Calculated properties

Crystal & Symmetry & System & Method & Remark & Result \\
\hline
trigonal Ni$_{7}$PtSn$_{8}$ & P$\bar{3}$m1 & -0.75% uniaxial strain along [1-100] & r2SCAN+SOC & - & D(E) averaged from about 0.4 eV below to about 0.4 eV above E$_{F}$ 0.440 states/eV per atom \\
cubic Cu$_{3}$IrIn$_{8}$ & Pm$\bar{3}$m & at 1.5 GPa & mTASK & doubtful & D(E) averaged from about 0.4 eV below to about 0.4 eV above E$_{F}$ 0.359 states/eV per atom \\
orthorhombic MgTi$_{2}$O$_{4}$ & Cmcm & - & MS-PBEl & - & D(E) averaged from about 0.4 eV below to about 0.4 eV above E$_{F}$ 0.418 states/eV per atom \\
Hf4NbS8Te2 & P3m1 & -1% uniaxial strain along [11-20] & DFT-LDA & - & D(E) averaged from about 0.4 eV below to about 0.4 eV above E$_{F}$ 0.292 states/eV per atom \\
TaRh2 & Pnma & - & GGA-PBEsol & - & D(E) averaged from about 0.4 eV below to about 0.4 eV above E$_{F}$ 0.614 states/eV per atom \\
orthorhombic Pb$_{2}$AsP & Amm2 & - & WC & - & D(E) averaged from about 0.4 eV below to about 0.4 eV above E$_{F}$ 0.396 states/eV per atom \\
TaV3B4 & Pm & - & BEEF-vdW & - & D(E) averaged from about 0.4 eV below to about 0.4 eV above E$_{F}$ 0.321 states/eV per atom \\
monoclinic Ti$_{3}$Co$_{2}$Ni & C2/c & -2.25% uniaxial strain along [001], other dimensions held & GGA-PBEsol & - & D(E) averaged from about 0.4 eV below to about 0.4 eV above E$_{F}$ 0.715 states/eV per atom; E$_{strain}$ 7.127 meV per atom; uniaxial stress (tension positive) -7.277 GPa \\
monoclinic CaPdGa & P2$_{1}$/c & - & r2SCAN meta-GGA & - & D(E) averaged from about 0.4 eV below to about 0.4 eV above E$_{F}$ 0.383 states/eV per atom; G$_{VRH}$ 28.50 GPa; E$_{VRH}$ 73.97 GPa; Poisson's ratio (Voigt–Reuss–Hill average) 0.298; speed of sound (longitudinal, polycrystalline) 4.137 km/s; polycrystalline shear wave velocity 2.221 km/s \\
orthorhombic Zr$_{2}$TiCo$_{3}$Cu$_{6}$ & Fmmm & +1.6% biaxial strain in the (001) plane & GGA-PBEsol & - & D(E) averaged from about 0.4 eV below to about 0.4 eV above E$_{F}$ 0.370 states/eV per atom; E$_{strain}$ 5.087 meV per atom; avg. in-plane stress (+ = tension) 4.003 GPa \\
Ti2Se3Te & P-6m2 & +2.4% uniaxial strain along [0001] & r2SCAN+D3(BJ) & - & D(E) averaged from about 0.4 eV below to about 0.4 eV above E$_{F}$ 0.531 states/eV per atom; E$_{strain}$ 0.934 meV per atom; uniaxial stress (tension positive) 0.643 GPa \\
tetragonal SrMg$_{2}$AlGe & I4mm & - & GGA-PBEsol & doubtful: the average over energy may be far from the value at the Fermi level itself, and can even change the other way & D(E) averaged from about 0.4 eV below to about 0.4 eV above E$_{F}$ 0.345 states/eV per atom \\
orthorhombic MnFe$_{8}$Pt$_{2}$Pd & Amm2 & +2.25% shear strain between [001] and [010] & EV93 & not the ground state; doubtful: the cells may differ in a second way, such as a distortion that only some of them made, so their differences needn't come from the stated change & D(E) averaged from about 0.4 eV below to about 0.4 eV above E$_{F}$ 0.823 states/eV per atom \\
tetragonal La$_{3}$Ni$_{2}$S$_{6}$ & I4/mmm & +1.2% biaxial strain in the (001) plane & rMS-RPBEl & - & D(E) averaged from about 0.4 eV below to about 0.4 eV above E$_{F}$ 0.450 states/eV per atom \\
δ-Ni$_{2}$Si & - & -2.25% biaxial strain in the (100) plane & DFT-LDA & - & D(E) averaged from about 0.4 eV below to about 0.4 eV above E$_{F}$ 0.366 states/eV per atom \\
Cu4PbGeS4Se2 & Cm & - & r2SCAN meta-GGA & - & D(E) averaged from about 0.4 eV below to about 0.4 eV above E$_{F}$ 0.317 states/eV per atom \\
trigonal Hf$_{2}$MoSiC$_{4}$ & P3m1 & P3m1 order with 40% unlike pairs & r2SCAN meta-GGA & - & D(E) averaged from about 0.4 eV below to about 0.4 eV above E$_{F}$ 0.279 states/eV per atom \\
Bi10Te3 & R-3m & - & DFT-LDA & - & D(E) averaged from about 0.4 eV below to about 0.4 eV above E$_{F}$ 0.173 states/eV per atom \\
Ta5Nb5Mn2 & Pmmm & - & r2SCAN meta-GGA & - & D(E) averaged from about 0.4 eV below to about 0.4 eV above E$_{F}$ 0.985 states/eV per atom \\
orthorhombic PbSn$_{2}$HgSe$_{4}$ & Imma & Imma order with 46% unlike pairs & TM & doubtful & D(E) averaged from about 0.4 eV below to about 0.4 eV above E$_{F}$ 0.291 states/eV per atom \\
SnPbSi4CGe5 & R3 & - & HSE06 hybrid DFT & - & D(E) averaged from about 0.4 eV below to about 0.4 eV above E$_{F}$ 0.108 states/eV per atom \\
monoclinic Hf$_{3}$TaSiGe & C2 & - & GGA-PBEsol & - & D(E) averaged from about 0.4 eV below to about 0.4 eV above E$_{F}$ 0.409 states/eV per atom \\
orthorhombic BaSrMg$_{5}$Hg$_{5}$ & Pmmm & - & AM05 & - & D(E) averaged from about 0.4 eV below to about 0.4 eV above E$_{F}$ 0.485 states/eV per atom \\
rhombohedral MnHgTe$_{2}$ & R$\bar{3}$m & spins tetrahedral & GGA-PBEsol & - & D(E) averaged from about 0.4 eV below to about 0.4 eV above E$_{F}$ 0.592 states/eV per atom; maximum local spin moment 2.931 Bohr magnetons \\